Computed values

HSE06 predicts that vacant O site in amorphous Sn–Zn oxide (Sn:Zn = 1:1) (average over 12 sites, each O site surrounded by 2 Sn + 1 Zn) (remark: a learned potential made the glass; not checked against measurements; the RPA puts such levels lower in energy; some of its traps are shallow in r2SCAN, and may ionise in a larger cell) has a transition level below conduction band (+2/0) of 0.21 eV and a transition level below conduction band (+2/0, with both charges kept at one site) of 0.25 eV. DD-PBE0 predicts that an O vacancy holding one H in amorphous In-Si oxide (In:Si = 14:1) (mean over sites) (remark: a learned potential made the glass; not checked against measurements; some of its traps are shallow in r2SCAN, and may ionise in a larger cell; leaves out sites that trap nothing; at some sites another trap is over 1 eV lower) has a transition level below conduction band (+1/-1) of -0.80 eV and a transition level below conduction band (+1/-1, after any downhill hop at each charge) of -1.03 eV. HSE06 gives amorphous indium gallium oxide (1:5 In:Ga) with one O replaced by N (on a threefold-coordinated O site with Ga neighbors at 1.84, 1.85 and 2.14 Å in the pristine host) (remark: a learned potential made the glass; not checked against measurements, and a related check on crystals missed; a single hole may be bound too weakly; one site in one model) a transition level below conduction band (+1/0) of 1.05 eV, a transition level below conduction band (0/-1) of 0.65 eV, a transition level above valence band (+1/0) of 2.16 eV and a transition level above valence band (0/-1) of 2.55 eV. DD-PBE0 predicts that Cl on O's site in amorphous In-Ga-Zn oxide (In:Ga:Zn = 10:1:1) (at an O site originally bonded to In at 2.01 Å, In at 2.12 Å, In at 2.14 Å) (remark: a learned potential made the glass; not checked against measurements; one site in one model; one of its charges may have a lower form; includes a lasting rearrangement of the glass) has a transition level below conduction band (+1/-1) of -0.66 eV.